DFT results

When orthorhombic Ba₂PbF₆ (space group Immm, No. 71) is calculated with AM05 (remark: doubtful: it includes the strain energy of another functional's geometry), the E_f is -3.29 eV per atom.
We ran vdW-DF-cx on monoclinic Mo₂Se₃Te (space group C2/m, No. 12) (remark: doubtful: it includes the strain energy of another functional's geometry) and found that its E_f is -0.57 eV per atom.
We ran optB86b-vdW on VCr8 (space group I4/mmm) (remark: doubtful: it includes the strain energy of another functional's geometry) and found that its E_f is -0.03 eV per atom.
We ran DFT-PBEsol on Zr8ZnCd3O2 (space group P1) and found that its E_f is -0.88 eV per atom.
We ran DFT-r2SCAN on orthorhombic Lu₂HfIn₅ (space group Cmmm, No. 65) and found that its E_f is -0.36 eV per atom.
When orthorhombic Hf₂TaRh₃Zn₆ (space group Cmm2, No. 35) is calculated with PET-MAD-S 1.6 (machine-learned potential), the E_f is -0.35 eV per atom.
When monoclinic Nb₄Mo₈IrRh₃ (space group Cm, No. 8) is calculated with DFT-HSE06 (remark: doubtful: it includes the strain energy of another functional's geometry), the E_f is -0.14 eV per atom.
When monoclinic Mg₂Ge₂PSbAs₂ (space group C2, No. 5) is calculated with PET-OMat-S (machine-learned potential), the E_f is -0.21 eV per atom.
When orthorhombic MgAg₂GeS₄ (space group Pmn2₁, No. 31) is calculated with DFT-HSE06 (remark: doubtful: it includes the strain energy of another functional's geometry), the E_f is -0.63 eV per atom.
When tetragonal KHI₂ (space group I4/mcm, No. 140) is calculated with DFT (LDA), the E_f is -1.22 eV per atom.
When MgZn2Te3 (space group C2221) is calculated with SevenNet-0 (machine-learned potential), the E_f is -0.63 eV per atom.
We ran N12 on cubic PdPt₃Cu₄ (space group Im3̄m, No. 229) (remark: doubtful: it includes the strain energy of another functional's geometry) and found that its E_f is -0.13 eV per atom.
When orthorhombic Gd₂Ni₈SiGe (space group Immm, No. 71) is calculated with DFT-r2SCAN, the E_f is -0.51 eV per atom.
When monoclinic Al₄B₂As₃Sb₃ (space group Cm, No. 8) is calculated with DFT-r2SCAN, the E_f is -0.12 eV per atom.
When monoclinic K₂SnBr₄ (space group C2/m, No. 12) is calculated with r²SCAN+SOC (remark: doubtful: it includes the strain energy of another functional's geometry), the E_f is -1.57 eV per atom.
When Cu4In4Se5S3 (space group Imm2) is calculated with PET-MAD-S 1.6 (machine-learned potential), the E_f is -0.59 eV per atom.
We ran DFT-HSE06 on hexagonal Au₇Cu₂ (space group P6̄2m, No. 189) (remark: doubtful: it includes the strain energy of another functional's geometry) and found that its E_f is 0.00 eV per atom.
We ran DFT-r2SCAN on Sc4BiTeS2 (space group Pmmm) and found that its E_f is -1.40 eV per atom.
When a two-dimensional structure of triclinic ZrS₂Br₂ (space group P1̄, No. 2) (1 layer) is calculated with PET-OMAD-S+D3(BJ) (machine-learned potential), the E_f is -1.35 eV per atom.
We ran BEEF-vdW on rhombohedral Zr₃TiV₆Ir₂ (space group R3m, No. 160) and found that its E_f is -0.41 eV per atom.
We ran DFT-r2SCAN on tetragonal Rb₂NiCl₅ (space group I4mm, No. 107) and found that its E_f is -1.53 eV per atom.
When triclinic VSe₂N₃Cl₂ (space group P1̄, No. 2) is calculated with rev-vdW-DF2, the E_f is -0.18 eV per atom.
We ran MACE-MPA-0+D3(BJ) (machine-learned potential) on monoclinic MgCdS₂ (space group Cm, No. 8) and found that its E_f is -1.09 eV per atom.
We ran DFT-PBEsol on Lu5Sc3C6 (space group P1) and found that its E_f is -0.45 eV per atom.